Sb8S6Te5Se in Pm by MACE-MPA-0+D3(BJ) (machine-learned potential) -> highest zone-center phonon frequency of the computed cell 304.6 1/cm, ΔH_mix relative to Sb₄S₃Se₃ (P21/m) and Sb₄S₃Te₃ (P21/m) 2.461 meV atom⁻¹